Computed values

a free-standing (100) film of 6 cation layers cut from polar orthorhombic (Pca21) HfO2, polar axis c, bare
functional: r2SCAN+rVV10
remark: not checked against measurements
polar displacement at the film centre normalised to bulk, projected on the bulk polarisation direction: 85 %
magnitude of the lateral cation–anion polar displacement at the film's mid-thickness: 0.246 Å
magnitude of the out-of-plane cation–anion polar displacement at the film center: 0.000 Å